Simulation summary

| crystal | symmetry | case | theory | formation energy from the elements [eV atom⁻¹] | measured |
|---|---|---|---|---|---|
| CaPdSi₃ | Cmm2 | - | DFT (r2SCAN) | -0.51 | - |
| K₃Re₂P₄ | Cm | - | r2SCAN+rVV10 | -0.45 | - |
| ZrTa₃H₄ | P2/m | - | DFT (r2SCAN) | -0.27 | - |
| Ra₃Ga₂Se₆ | C2/c | - | r2SCAN+rVV10 | -1.63 | - |
| BaSi₆ON₈ | Imm2 | - | DFT (r2SCAN) | -1.54 | - |
| vacancy-ordered double perovskite Cs₂PtCl₆ | - | - | DFT (r2SCAN) | -1.52 | - |
| Li₂TaSbO₆ | P-1 | - | DFT (r2SCAN) | -2.36 | - |
| SbOI | P4/nmm | - | r2SCAN+rVV10 | -0.91 | - |
| SrTl5 | Cmmm | - | DFT (PBEsol) | -0.20 | - |
| Os₅Ir₄C | P-6m2 | - | DFT (r2SCAN) | 0.16 | - |
| ThIrPt₂ | P4/mmm | - | DFT (r2SCAN) | -0.94 | - |
| NaLaRhH6 | Pmmm | - | DFT (PBEsol) | -0.47 | - |
| ScF₃ | Pnma | - | DFT (PBEsol) | -3.91 | ScF3 (Pm-3m): formation enthalpy = -1629.2 kJ/mol (298 K) |
| Ba₂(O₂)F₂ | C2/m | - | BEEF-vdW | -2.99 | - |
| Sc₄Zr₄Pt₇Cu | Cmmm | without spin polarization | DFT (r2SCAN) | -1.03 | - |
| BiB₃O₆ | I-42d | - | DFT (r2SCAN) | -2.24 | - |
| NbOF₃ | Cmcm | - | r2SCAN+rVV10 | -3.30 | - |
| NaHf₂S₄ | P2/m | - | r2SCAN+rVV10 | -1.78 | - |
| NbCrSi | P-62m | - | DFT (r2SCAN) | -0.46 | - |
| K₂YSbSe₄ | P2/m | - | r2SCAN+rVV10 | -1.43 | - |
| W₂MoSe₆ | P-62m | - | r2SCAN+D4 | -0.64 | - |
| Y2MgHfSb2 | P-4m2 | - | DFT (r2SCAN) | -0.78 | - |
| KBi(CO₃)₂ | C2/c | - | DFT (r2SCAN) | -1.60 | - |
| Na2LiTbCl6 | R3 | - | DFT (PBEsol) | -2.05 | - |